Simulation summary

We ran MS1 on the (100) surface of AgVF6 (C2/m) (11.8 Å film) and found that its electron affinity χ is 6.37 eV. When the (100) surface of Cd5S3Te2 (Imm2) (8.6 Å film) is calculated with DFT-HSE06, the electron affinity χ is 3.80 eV. We ran WC on the LiLuS2(101) surface (I4_1/amd) (film thickness 9.5 Å) and found that its electron affinity χ is 3.29 eV. When a nanosheet of GeBiTe3 (P-31m) (2-layer stack) is calculated with r2SCAN+D3(BJ), the electron affinity χ is 4.23 eV. We ran DFT-r2SCAN on the Rb2TeBr4I2(101) surface (I4/m) (film thickness 19.1 Å) and found that its electron affinity χ is 4.06 eV. When the (010) surface of Ga3AlN2As2 (Cm) (3.5 Å film) is calculated with DFT (LDA), the electron affinity χ is 3.30 eV. When a Br-on-O substitution (site 1 of 3) in a sheet of AsO2 (arsenic dioxide) (1-in-16 replacement) is calculated with LAK (remark: doubtful), the electron affinity χ is 5.51 eV. When the (110) surface of YbBr2 (Pbcn) (10.1 Å film) is calculated with TM (remark: 4f levels left out), the electron affinity χ is 2.79 eV. We ran r2SCAN+D4 on a nanosheet of Bi2Te3 (bismuth telluride) (R3m) (3-layer stack) (remark: doubtful) and found that its electron affinity χ is 4.52 eV. Experiment gives Bi2Te3 (R-3m) an electron affinity of 5.2 eV. We ran DFT-r2SCAN on the (001) surface of Ba2Si (dibarium silicide) (Pnma) (film thickness 19.9 Å) and found that its electron affinity χ is 1.78 eV. We ran DFT-r2SCAN on the (100) surface of FrAuI2Cl (I4/mmm) (8.1 Å film) and found that its electron affinity χ is 4.76 eV. We ran r2SCAN+D3(BJ)-ATM on the (100) surface of BaNb2O6 (Pbam) (12.1 Å film) and found that its electron affinity χ is 3.43 eV.